monoclinic PbSe2O5 (space group P21/c) by r2SCAN+rVV10 => volumetric mass density 6.05 g/cm³, formation energy ΔEcp relative to the most competing phases -18 meV per atom, cohesive energy 3.87 eV/atom [measured: PbSe2O5 (monoclinic): density = 5.93 g/cm³ (X-ray diffraction)]
rhombohedral ordered Mg0.5Zn0.5Te0.5Se0.5 (space group R3m) by HSE06 => calculated minimum vertical gap between the valence and conduction bands 2.14 eV, calculated Eg^SOC 1.84 eV, volumetric mass density 4.43 g/cm³, formation energy ΔEcp relative to the most competing phases 8 meV per atom
LuAg3O6 (space group P3121) by r2SCAN => G 43 GPa, E 114 GPa
GeSiSe4 (space group I-4) by r2SCAN+rVV10, without spin-orbit coupling, averaged at 300 K, over all directions => mean hole effective mass mh* 1.07 m₀
tetragonal MnFe3Pd4 (space group P4mm) by r2SCAN => K0 161 GPa
CdS (space group C2/m) by r2SCAN+rVV10 => ΔEf -0.70 eV/atom [measured: CdS (greenockite, P63mc): formation enthalpy = -161.9 kJ/mol (298.15 K)]
orthorhombic BaHgS2 (space group Pmc21) by r2SCAN => calculated energy gap 1.56 eV
triclinic Cd21Se22S (space group P-1) by HSE06 => calculated energy gap 1.00 eV